Simulation summary

| crystal | symmetry | theory | remark | energy of formation [eV per atom] | expt. |
|---|---|---|---|---|---|
| Fe2PdNi6 | C2/m | HSE | doubtful: it includes the strain energy of another functional's geometry | -0.17 | - |
| PbSnCdSe3 | I4mm | PET-OMAD-S (machine-learned potential) | - | -0.47 | - |
| Mo2IrCo5 | Amm2 | PET-OMat-S (machine-learned potential) | - | -0.11 | - |
| Pt10NiPd | P2/m | PET-OMat-S (machine-learned potential) | - | 0.01 | - |
| Ba2Li3Se2Te2 | I4/mmm | r²SCAN | - | -1.44 | - |
| Ag2CdGeS3Te | Pc | PET-OMAD-S (machine-learned potential) | - | -0.27 | - |
| Sc2Au | I4/mmm | r²SCAN | - | -0.55 | - |
| BaV2PbO6 | P4/mmm | GGA-PBEsol | doubtful | -2.42 | - |
| MoGa | Pnma | GGA-PBEsol | - | 0.11 | - |
| Pb2MgSeTe2 | I4/mmm | r²SCAN | - | -0.68 | - |
| Fe4Co8SiGe3 | Pm-3m | GGA-PBEsol | - | -0.25 | - |
| α-Bi2SeO5 | - | rVV10 | - | -1.27 | formation enthalpy -959.49 kJ/mol (298.15 K, solution reaction calorimetry) |
| Sc8TeS3 | I4mm | MACE-MPA-0 (machine-learned potential) | - | -1.03 | - |
| SrCaMgIn7 | P-4m2 | PET-OMat-S (machine-learned potential) | - | -0.27 | - |
| Pd4NiCoSn2 | Pmmm | SevenNet-0 (machine-learned potential) | - | -0.33 | - |
| CaRuFeGe2 | I-4m2 | MS-B86bl | - | -0.42 | - |